Calculated properties

An O atom (bonded to 1 Ga and 2 Zn; 3.39 Å from the defect) at an O vacancy holding one H (charge +1; as H on metal; the missing O was bonded to 2 Ga and 1 Zn; nearest metals Ga at 1.8 Å, Ga at 1.9 Å, Zn at 2.6 Å, Zn at 3.0 Å and Zn at 3.2 Å) in low-density a-InGaZnO4 model with ρ = 5.24 g·cm⁻³ was studied in r2SCAN meta-GGA (remark: such values missed their lab check; a learned potential made the glass), where its oxygen-17 quadrupolar coupling C_Q equals 4.81 MHz and its EFG tensor asymmetry equals 0.34.
Within LAK on r2SCAN geometries, an O atom (bonded to 2 In and 1 Ga; 3.92 Å from the defect) at interstitial H (charge -1; as H on metal; nearest metals In at 1.9 Å, In at 2.0 Å, Zn at 2.5 Å, Ga at 2.7 Å and Zn at 3.1 Å) in amorphous mixed oxide of indium, gallium and zinc in the atomic proportions 2:2:1 (remark: such values missed their lab check; a learned potential made the glass; usually not the lowest form at this charge; includes a lasting rearrangement of the glass) is found to have an oxygen-17 quadrupolar coupling C_Q of 3.91 MHz.
Within r2SCAN meta-GGA, an O atom (bonded to 3 In; 2.04 Å from the defect) at interstitial H (charge -1; as a hydroxyl; nearest metals In at 2.7 Å, In at 2.7 Å, In at 2.8 Å, In at 3.0 Å and In at 3.1 Å) in glassy In2O3 (remark: such values missed their lab check; a learned potential made the glass; it may ionize in a larger cell; metals trap two of the electrons, and in HSE06 such forms are almost never as stable as charge +1) is found to have an oxygen-17 quadrupolar coupling C_Q of 4.00 MHz and an EFG tensor asymmetry of 0.21.
An O atom (bonded to 3 In and 1 Ga; to 2 In and 1 Ga without the defect; 3.21 Å from the defect) at an O vacancy (charge 0; the missing O was bonded to 1 In, 1 Ga and 1 Zn; nearest metals Zn at 1.5 Å, Ga at 1.7 Å, In at 2.7 Å, Zn at 3.2 Å and Zn at 3.4 Å) in amorphous mixed oxide of indium, gallium and zinc in the atomic proportions 5:1:6 was studied in LAK on r2SCAN geometries (remark: such values missed their lab check; a learned potential made the glass; it may ionize in a larger cell), where its oxygen-17 quadrupolar coupling C_Q equals -3.52 MHz.
Within LAK on r2SCAN geometries, an O atom (bonded to 3 In and 1 Zn at 2.04 to 2.23 Å) in amorphous mixed oxide of indium, gallium and zinc in the atomic proportions 2:1:2 (defect-free, quenched sample 2) (remark: such values missed their lab check; a learned potential made the glass) is found to have an oxygen-17 quadrupolar coupling C_Q of 2.79 MHz.
Within LAK on r2SCAN geometries, an O atom (bonded to 2 In and 2 Ga at 1.86 to 2.24 Å) in amorphous In-Ga-Zn oxide (In:Ga:Zn = 2:1:1) (defect-free, quenched sample 1) (remark: such values missed their lab check; a learned potential made the glass) is found to have an oxygen-17 quadrupolar coupling C_Q of 2.63 MHz.
An O atom (bonded to 2 In and 1 Ga; 2.72 Å from the defect) at an O vacancy holding one H (charge +1; as H on metal; the missing O was bonded to 4 In; nearest metals In at 2.1 Å, In at 2.2 Å, In at 2.3 Å, Ga at 3.3 Å and In at 3.6 Å) in amorphous In-Ga oxide (In:Ga = 1:2) was studied in HSE06 on r2SCAN geometries (remark: such values missed their lab check; a learned potential made the glass), where its oxygen-17 quadrupolar coupling C_Q equals 6.25 MHz.
Within r2SCAN meta-GGA, an O atom (bonded to 2 In and 1 Ga at 1.86 to 2.10 Å) in amorphous In-Ga-Zn oxide (In:Ga:Zn = 4:2:3) (defect-free, quenched sample 6) (remark: such values missed their lab check; a learned potential made the glass) is found to have an oxygen-17 quadrupolar coupling C_Q of 4.64 MHz and an EFG tensor asymmetry of 0.64.
Within HSE06 on r2SCAN geometries, an O atom (bonded to 2 In and 1 Zn; 3.91 Å from the defect) at interstitial H (charge -1; as H on metal; nearest metals In at 2.0 Å, In at 2.0 Å, Zn at 2.4 Å, Zn at 2.8 Å and In at 3.6 Å) in amorphous mixed oxide of indium, gallium and zinc in the atomic proportions 5:1:3 (remark: such values missed their lab check; a learned potential made the glass; usually not the lowest form at this charge) is found to have an oxygen-17 quadrupolar coupling C_Q of 4.01 MHz.
An O atom (bonded to 4 In at 2.12 to 2.35 Å) in amorphous mixed oxide of indium, gallium and zinc in the atomic proportions 3:1:1 (defect-free, quenched sample 2) was studied in r2SCAN meta-GGA (remark: such values missed their lab check; a learned potential made the glass), where its oxygen-17 quadrupolar coupling C_Q equals 1.30 MHz and its EFG tensor asymmetry equals 0.24.
Within LAK on r2SCAN geometries, an O atom (bonded to 2 In and 1 Zn; 3.13 Å from the defect) at an O vacancy (charge 0; the missing O was bonded to 2 In, 1 Ga and 1 Zn; nearest metals Ga at 1.5 Å, In at 1.9 Å, Zn at 2.0 Å, In at 2.6 Å and Ga at 3.0 Å) in amorphous mixed oxide of indium, gallium and zinc in the atomic proportions 3:1:2 (remark: such values missed their lab check; a learned potential made the glass) is found to have an oxygen-17 quadrupolar coupling C_Q of 3.53 MHz.
An O atom (bonded to 4 Zn; 3.02 Å from the defect) at interstitial H (charge -1; as a hydroxyl; nearest metals Zn at 2.5 Å, Zn at 2.6 Å, In at 2.7 Å, Ga at 3.0 Å and Zn at 3.0 Å) in amorphous mixed oxide of indium, gallium and zinc in the atomic proportions 1:3:6 was studied in r2SCAN meta-GGA (remark: such values missed their lab check; a learned potential made the glass; it may ionize in a larger cell; metals trap two of the electrons, and in HSE06 such forms are almost never as stable as charge +1; includes a lasting rearrangement of the glass), where its oxygen-17 quadrupolar coupling C_Q equals -3.13 MHz and its EFG tensor asymmetry equals 0.36.
An O atom (bonded to 1 Ga and 2 Zn at 1.81 to 1.99 Å) in amorphous mixed oxide of indium, gallium and zinc in the atomic proportions 1:3:2 (defect-free, quenched sample 3) was studied in r2SCAN with semicore states (remark: such values missed their lab check; a learned potential made the glass), where its oxygen-17 quadrupolar coupling C_Q equals 6.31 MHz.
Within r2SCAN meta-GGA, an O atom (bonded to 2 Ga and 1 Zn; 3.03 Å from the defect) at an O vacancy (charge +2; the missing O was bonded to 2 Ga and 1 Zn; nearest metals Zn at 2.6 Å, Ga at 3.0 Å, Zn at 3.1 Å, Ga at 3.1 Å and In at 3.1 Å) in amorphous mixed oxide of indium, gallium and zinc in the atomic proportions 1:1:4 (remark: such values missed their lab check; a learned potential made the glass; includes a lasting rearrangement of the glass) is found to have an oxygen-17 quadrupolar coupling C_Q of 5.49 MHz and an EFG tensor asymmetry of 0.38.
Within LAK on r2SCAN geometries, an O atom (bonded to 2 In and 1 Ga; 2.92 Å from the defect) at an O vacancy (charge 0; the missing O was bonded to 2 In and 1 Ga; nearest metals In at 1.7 Å, In at 1.7 Å, Ga at 2.6 Å, Ga at 3.1 Å and Ga at 3.3 Å) in In-Ga-O in the amorphous phase (In:Ga at. ratio 2:1) (remark: such values missed their lab check; a learned potential made the glass; it may ionize in a larger cell) is found to have an oxygen-17 quadrupolar coupling C_Q of 4.88 MHz.
Within HSE06 on r2SCAN geometries, an O atom (bonded to 2 Ga and 2 Zn; 3.81 Å from the defect) at an O vacancy holding one H (charge -1; as H on metal; the missing O was bonded to 3 Ga; nearest metals Ga at 1.4 Å, Ga at 1.6 Å, Ga at 2.2 Å, Ga at 3.4 Å and Zn at 3.4 Å) in Ga-Zn-O in the amorphous phase (Ga:Zn at. ratio 2:1) (remark: such values missed their lab check; a learned potential made the glass; metals trap two of the electrons, and in HSE06 such forms are almost never as stable as charge +1) is found to have an oxygen-17 quadrupolar coupling C_Q of 3.87 MHz.
Within HSE06 on r2SCAN geometries, an O atom (bonded to 3 In and 1 Zn; 2.97 Å from the defect) at an O vacancy (charge +2; the missing O was bonded to 3 In; nearest metals In at 2.2 Å, In at 2.4 Å, In at 2.6 Å, In at 3.2 Å and Zn at 3.3 Å) in In-Zn-O in the amorphous phase (In:Zn at. ratio 2:1) (remark: such values missed their lab check; a learned potential made the glass) is found to have an oxygen-17 quadrupolar coupling C_Q of -2.42 MHz.
Within r2SCAN with semicore states, an O atom (bonded to 1 Ga and 3 Zn at 1.90 to 2.22 Å) in Ga-Zn-O in the amorphous phase (Ga:Zn at. ratio 1:1) (defect-free, quenched sample 1) (remark: such values missed their lab check; a learned potential made the glass) is found to have an oxygen-17 quadrupolar coupling C_Q of -3.35 MHz.
An O atom (bonded to 1 Ga and 3 Zn; 3.46 Å from the defect) at interstitial H (charge -1; as H on metal; nearest metals Ga at 1.6 Å, Zn at 1.8 Å, Zn at 2.8 Å, Ga at 2.9 Å and Ga at 2.9 Å) in Ga-Zn-O in the amorphous phase (Ga:Zn at. ratio 1:2) was studied in HSE06 on r2SCAN geometries (remark: such values missed their lab check; a learned potential made the glass; usually not the lowest form at this charge), where its oxygen-17 quadrupolar coupling C_Q equals -3.05 MHz.
Within r2SCAN meta-GGA, an O atom (bonded to 1 In and 2 Ga at 1.83 to 2.11 Å) in amorphous mixed oxide of indium, gallium and zinc in the atomic proportions 1:1:2 (defect-free, quenched sample 4) (remark: such values missed their lab check; a learned potential made the glass) is found to have an oxygen-17 quadrupolar coupling C_Q of 6.14 MHz and an EFG tensor asymmetry of 0.50.
An O atom (bonded to 4 In at 2.10 to 2.45 Å) in In-Ga-O in the amorphous phase (In:Ga at. ratio 3:1) (defect-free, quenched sample 2) was studied in r2SCAN meta-GGA (remark: such values missed their lab check; a learned potential made the glass), where its oxygen-17 quadrupolar coupling C_Q equals 4.41 MHz and its EFG tensor asymmetry equals 0.38.